Simulation summary

formula & symmetry & system & functional & remark & result \\
\hline
Zn7Se2Te5 & C2/m & - & HSE06 & - & theoretical bandgap 0.00 eV \\
VGeS4 & I41md & - & LDA & doubtful: it includes the strain energy of another functional's geometry & energy relative to the composition-weighted average of VS2 and GeS2 in their P42/mnm forms -8.959 meV atom⁻¹ \\
YLiSTe & R-3m & - & r2SCAN & - & electron effective mass m* 1.24 m0 \\
Lu3AsS2 & P-3m1 & - & HSE06 & - & near-Fermi-level density of states (DOS, window half-width ≈ 0.2 eV) 0.283 states/eV per atom \\
Ba2Sr2Bi2O (barium strontium bismuth oxide) & I4/mmm & - & LDA & - & hole effective mass m_h* harmonically averaged over directions 0.179 m0 \\
Nb10CoRh intermetallic & C2/m & under biaxial strain of +1.5% in the (100) plane & PBEsol & - & a-axis lattice constant 8.943 Å; lattice parameter b 6.573 Å; cell length c 7.217 Å; density 9.015 g/cm^3; ⟨d_NN⟩ 2.763 Å; shortest Co nearest-neighbour distance 2.759 Å \\
MoWPt8 intermetallic & P4/m & - & optB86b-vdW & - & formation energy from the elements -0.27 eV per atom \\
MnP-type PdSi & Pnma & -1.2% uniaxial strain along [001] & HSE06 & - & near-Fermi-level density of states (DOS, window half-width ≈ 0.2 eV) 0.192 states/eV per atom; strain energy 0.769 meV atom⁻¹; longitudinal stress in uniaxial tension (+) or compression (−) -1.544 GPa \\